Crystal & System & Method & Remark & Shortest bond length O-Hf [Å] & Longest bond length O-Hf [Å] & Bond length O-C (to the adsorbate) [Å] & Hydrogen-bond length from H to its acceptor (accepted from O) [Å] \\
\hline
am-HfO₂ with a surface OH concentration of 6.7 per nm² & surface O atom (bonded to 2 Hf, and to C of the adsorbate; accepting an H bond from O; 1.8 Å below the adsorbate-free surface's top heavy atom) beside intact adsorbed hexafluoroacetylacetone (enol), θ = 0.84 nm⁻² & r²SCAN+rVV10 & one small patch, and a learned potential made the glass; at best metastable, as a reacted form is lower; a bond of the surface opens & 2.21 & 2.37 & 1.39 & 2.04 \\